Crystal	Space group	Case	Theory	Remark	Result
Sn2HfRuO6	C2/m	-	SevenNet-0 (machine-learned potential)	-	softest optical mode frequency at q = 0 (negative if unstable) 66.90 cm-1
Heusler AlTaRu2	Fm-3m	-	PBE	-	E_form -0.73 eV per atom
WTi2ReS8	Pmm2	-	r2SCAN+D3(BJ)	-	cell volume per atom 18.3 Å3/atom
CsMgF3	Pm-3m	+2.4% (001) biaxial strain	PBE	-	total energy per atom referenced to zero strain 5.152 meV atom⁻¹; mean biaxial stress (tension positive) 2.135 GPa
SnGeSSe	Pm	-	rVV10	-	electron band mass 0.32 m_0
NbCrSi	P-62m	+0.8% uniaxial strain along [11-20]	PET-OMat-S (machine-learned potential)	-	total energy per atom referenced to zero strain 0.686 meV atom⁻¹; stress along the uniaxial loading direction (positive for tension) 1.972 GPa
PbGeC2	P-4m2	-	HSE06@PBE	-	calculated direct band gap 1.145 eV
SrFe2P4O14	P-1	opposite spins on successive (001) layers	PBE	-	largest local spin magnetic moment μ_spin 4.645 Bohr magnetons
LaYAl2O6	R32	+2% biaxial strain in the (0001) plane	HSE06@PBE	-	calculated direct band gap 6.785 eV
Sb2Te3	-	free-standing 2D crystal, uniaxial ε = +1.6% along the shortest lattice translation	PBEsol	-	ionization potential 4.96 eV
AuCu9In2	P3m1	-	PBEsol	-	DOS near EF (about ±0.4 eV) 0.350 states/eV per atom
CsNaTa2O6	P4/mmm	-	SevenNet-l3i5+D3(BJ) (machine-learned potential)	-	cell volume per atom 13.2 Å3/atom
ScTeCl	-	sheet, +2.4% uniaxial strain in its plane, at right angles to a shortest lattice vector	HSE06	-	calculated bandgap energy 3.02 eV
NaLiC2	Imm2	+3% (010) biaxial strain	PBE+D4	-	calculated direct band gap 3.687 eV
Sn4Se5S3	Cm	-2% (010) biaxial strain	HSE06@PBE	-	calculated direct band gap 1.166 eV
Fe2Co3PtNi2	Pmmm	-2% biaxial strain in the (001) plane	CHGNet 0.3.0 (machine-learned potential)	-	cell volume per atom 11.5 Å3/atom
Pt2NiCu3	P-3m1	+2% biaxial strain in the (0001) plane	PBE	-	out-of-plane strain normal to (0001) -1.702 %
h-BN	-	[1-100] axis strained uniaxially by -1.5%	LDA	-	total energy per atom referenced to zero strain 5.805 meV atom⁻¹; stress along the uniaxial loading direction (positive for tension) -13.47 GPa
α-Sn	Fd-3m	[001] axis strained uniaxially by -0.8%	PBE	-	DOS near EF (about ±0.2 eV) 0.086 states/eV per atom; total energy per atom referenced to zero strain 0.250 meV atom⁻¹; stress along the uniaxial loading direction (positive for tension) -0.280 GPa
ZrSnS4	P2/m	-	PBE+D3(BJ)	doubtful	polycrystalline shear modulus in the Voigt-Reuss-Hill approximation 21.53 GPa; VRH Young's modulus 53.93 GPa; isotropic Poisson ratio (VRH) 0.253
Al2AsSb	Pmn21	[010] axis strained uniaxially by -4.5%	MACE-MPA-0 (machine-learned potential)	-	total energy per atom referenced to zero strain 14.30 meV atom⁻¹; stress along the uniaxial loading direction (positive for tension) -3.872 GPa
Ge2SiN4	I-42d	+1% (001) biaxial strain	MACE-MPA-0 (machine-learned potential)	-	cell volume per atom 11.2 Å3/atom
InBi	Immm	-	LDA	-	DOS near EF (about ±0.2 eV) 0.421 states/eV per atom; mean Fermi velocity ⟨vF⟩ 11.83 10⁵ m/s
Si2CGe	P3m1	applied [11-20]–[1-100] shear of +1.5%	PBE	-	average nearest-neighbor distance ⟨dNN⟩ 2.056 Å; shortest center-to-vertex distance in the C coordination polyhedron 1.903 Å; first-shell C bond distance (max.) 2.088 Å
CsRbAg2F6	P4/mmm	P4/mmm site ordering, fraction of unlike pairs = 67%	PBEsol	doubtful: the cells may differ in a second way, such as a distortion that only some of them made, so their differences needn't come from the stated change	DOS near EF (about ±0.4 eV) 0.274 states/eV per atom; E − E(I422 ordering) -0.016 meV atom⁻¹
In2GaAlSb4	P3m1	-	LAK	doubtful: the cell isn't fully relaxed	cell volume per atom 34.1 Å3/atom
TiSi2O6	C2	-	rigid-ion Morse (force field)	-	cell volume per atom 14.4 Å3/atom
Mn2Ni	I4/mmm	-	r2SCAN	not the ground state; doubtful: it includes the strain energy of another functional's geometry	E_form 0.23 eV per atom
Th2N2Se	I4/mmm	-	PBEsol	doubtful: two programs disagree under PBEsol	birefringence n∥ − n⊥ relative to the optic axis -0.228
Sc2InN3	I4/mmm	-1.5% uniaxial strain along [001]	PBE	-	total energy per atom referenced to zero strain 2.220 meV atom⁻¹; stress along the uniaxial loading direction (positive for tension) -3.899 GPa
LiGaO2	P4/mmm	-	PBE+D3	doubtful	softest optical mode frequency at q = 0 (negative if unstable) 132.8 cm-1
YPbPI2	P-6m2	under an applied pressure of 2 GPa	PBE+D3(BJ)	-	softest optical mode frequency at q = 0 (negative if unstable) -131.4 cm-1